compound; space group; method; computed smallest direct gap [eV]
CsPdBr3; No. 12; hybrid DFT (HSE06); 2.57